Simulation summary

GaSe (space group C2/m), at 300 K by r²SCAN+rVV10 -> median group velocity of heat-carrying phonons along the direction of lowest thermal conductivity 0.84 km/s, median phonon lifetime (heat-carrying modes, minimum-κ direction) 58 ps
CdI2-type VI2, at 300 K by r²SCAN+U+rVV10 -> median group velocity of heat-carrying phonons along the direction of lowest thermal conductivity 0.71 km/s, median phonon lifetime (heat-carrying modes, minimum-κ direction) 24 ps